First-principles data

DFT-r2SCAN gives orthorhombic Ir2Rh3Ba2B4 [Fmmm] (wavelength: 633, thickness: 10) a minimum principal-axis plasma energy ħω_p,min of 2.64 eV, an optical reflectance for 633 nm light of 46 %, a plasmonic quality factor −ε1/ε2 at 633 nm of 0.00, a L* of 73, a CIELAB a* of -1 and a b* color value (+ yellow, − blue) of 5. DFT-r2SCAN predicts that tetragonal Bi2AcNaTe [P4/nmm] has a minimum principal-axis plasma energy ħω_p,min of 1.15 eV. DFT-PBEsol predicts that tetragonal Fe2LuSi2 [I4/mmm] (wavelength: 633, thickness: 10) has a minimum principal-axis plasma energy ħω_p,min of 3.29 eV, an ωp,mid/ωp,max (principal values) of 0.72, an optical reflectance for 633 nm light of 47 %, a plasmonic quality factor −ε1/ε2 at 633 nm of 0.00, a L* of 72 and a CIELAB a* of 2. DFT-r2SCAN gives OsB2 [P63/mmc] (wavelength: 208, thickness: 10) a minimum principal-axis plasma energy ħω_p,min of 3.18 eV, an ωp,mid/ωp,max (principal values) of 0.62, an optical reflectance for 208 nm light of 47 %, a plasmonic quality factor −ε1/ε2 at 208 nm of 0.00, a L* of 74 and a CIELAB a* of -2. DFT-r2SCAN predicts that cubic perovskite OsBaO3 has a minimum principal-axis plasma energy ħω_p,min of 0.54 eV, a solar absorption efficiency of a flat surface of 57 %, a plasmonic quality factor −ε1/ε2 at 633 nm of 0.00, an optical reflectance for 633 nm light of 29 %, a light transmittance τv of a layer of thickness 10 nm under daylight illumination of 93 % and a difference in reflectivity between polarization directions at a wavelength of 633 nm of 71 points. DFT-PBEsol predicts that LiMgCdSn [F-43m] (wavelength: 250, thickness: 10) has a minimum principal-axis plasma energy ħω_p,min of 6.87 eV, an ωp,mid/ωp,max (principal values) of 1, an optical reflectance for 250 nm light of 80 %, a plasmonic quality factor −ε1/ε2 at 250 nm of 2.93, a L* of 90 and a CIELAB a* of 0.00. DFT-r2SCAN gives tetragonal BiCaI [P4/nmm] a minimum principal-axis plasma energy ħω_p,min of 0.44 eV, a solar absorption efficiency of a flat surface of 42 %, a plasmonic quality factor −ε1/ε2 at 633 nm of 0.23, an optical reflectance for 633 nm light of 65 % and a light transmittance τv of a layer of thickness 10 nm under daylight illumination of 80 %. r2SCAN+rVV10 predicts that CaY2Te3 [Immm] has a minimum principal-axis plasma energy ħω_p,min of 3.69 eV, a solar absorption efficiency of a flat surface of 54 %, a plasmonic quality factor −ε1/ε2 at 633 nm of 0.00, an optical reflectance for 633 nm light of 13 %, a light transmittance τv of a layer of thickness 200 nm under daylight illumination of 8 % and a difference in reflectivity between polarization directions at a wavelength of 633 nm of 6 points. r2SCAN+rVV10 predicts that tetragonal AlKGe [P4/nmm] has a minimum principal-axis plasma energy ħω_p,min of 0.16 eV, a solar absorption efficiency of a flat surface of 63 %, a plasmonic quality factor −ε1/ε2 at 633 nm of 0.00, an optical reflectance for 633 nm light of 37 %, a light transmittance τv of a layer of thickness 10 nm under daylight illumination of 35 % and a difference in reflectivity between polarization directions at a wavelength of 633 nm of 2 points. DFT-r2SCAN predicts that BaSb2Te5 [P4/mmm] has a minimum principal-axis plasma energy ħω_p,min of 7.37 eV, a solar absorption efficiency of a flat surface of 11 %, a plasmonic quality factor −ε1/ε2 at 633 nm of 3.59, an optical reflectance for 633 nm light of 90 %, a light transmittance τv of a layer of thickness 10 nm under daylight illumination of 44 % and a difference in reflectivity between polarization directions at a wavelength of 633 nm of 9 points. DFT-r2SCAN gives tetragonal CuLi2Si2 [I41/amd] (wavelength: 633, thickness: 10) a minimum principal-axis plasma energy ħω_p,min of 4.40 eV, an optical reflectance for 633 nm light of 36 %, a plasmonic quality factor −ε1/ε2 at 633 nm of 0.32, a L* of 55, a CIELAB a* of 16 and a b* color value (+ yellow, − blue) of -14. DFT-PBEsol predicts that tetragonal Ti3O5F [P4/mmm] (wavelength: 633, thickness: 10) has a minimum principal-axis plasma energy ħω_p,min of 0.55 eV, a width of the transparency window above the lowest plasmon of 0.97 eV, an optical reflectance for 633 nm light of 10 %, a plasmonic quality factor −ε1/ε2 at 633 nm of 0.00, a L* of 44 and a CIELAB a* of -2.